{"formula": "rhombohedral HfScP2", "sg": "R-3m", "xc": "PBEsol", "K_0 [GPa]": 128}
{"formula": "TaRhCu2Ni2", "sg": "Imm2", "xc": "r²SCAN", "K_0 [GPa]": 236}